Computed values

crystal & space group & case & functional & substitutional energy [eV] \\
\hline
rock-salt HfN & Fm-3m & H substituting for N, 1 in 16 & DFT (PBE) & 2.76 \\